compound & case & method & remark & ε(+1/0) − E$_{VBM}$, a-Al$_{2}$O$_{3}$ [eV] & CTL (+1/0) depth below the a-Al$_{2}$O$_{3}$ CBM [eV] & ε(+1/0) − E$_{VBM}$, a-SiO$_{2}$ [eV] & CTL (+1/0) depth below the a-SiO$_{2}$ CBM [eV] \\
\hline
an O vacancy near the interface of amorphous Al2O3 on amorphous SiO2 & 5.2 Å into the amorphous Al2O3 from interface 1, at a site bonded to 4 Al & HSE & one site in one model; a metastable level; includes a wider rearrangement of the stack; not converged with the cell's size; this method missed its lab check & 3.84 & 1.59 & 4.36 & 3.11 \\